1. 4H-SiC, interstitial C (C_i), 4H polytype, charge +1, spin 1/2, about C1 symmetry, nucleus: C with 4 Si at 1.84 to 1.90 Å, 2.79 Å from the atom with the most spin: r²SCAN on HSE06 geometries spin density integrated over the atom's Voronoi cell 0.042 electrons
2. monoclinic HfO2 (#14), defect pair of N substituting for O and N substituting for O (N_O–N_O), charge +1, spin 1/2, on the O site with 3 Hf at a mean 2.08 Å and the O site with 3 Hf at a mean 2.08 Å, about C1 symmetry, nucleus: Hf with 6 O at 2.05 to 2.25 Å and 1 N at 2.19 Å, 2.19 Å from the atom with the most spin: r²SCAN on HSE06 geometries spin density integrated over the atom's Voronoi cell 0.005 electrons
3. Si, defect pair of Ge on a lattice site and Zn on a lattice site (Ge_Si–Zn_Si), charge 0, spin 1, about Cs symmetry, nucleus: Si with 4 Si at 2.36 Å, 3.83 Å from the atom with the most spin, mean of 2 alike: DD-PBE0 on HSE06 geometries (remark: the ground state is unsure) spin density integrated over the atom's Voronoi cell 0.034 electrons
4. α-quartz SiO2 (#154), Nb substituting for Si (Nb_Si), charge 0, spin 1/2, about C2 symmetry, nucleus: Si with 4 O at 1.60 to 1.62 Å, 3.22 Å from the atom with the most spin, mean of 2 alike: PBEsol on HSE06 geometries spin density integrated over the atom's Voronoi cell 0.003 electrons
5. beta-Si3N4, Au substituting for Si (Au_Si), charge +1, spin 1, about C1 symmetry, nucleus: Au with 4 N at 1.94 to 2.14 Å, part of the defect, 1.94 Å from the atom with the most spin: r²SCAN on HSE06 geometries spin density integrated over the atom's Voronoi cell 0.359 electrons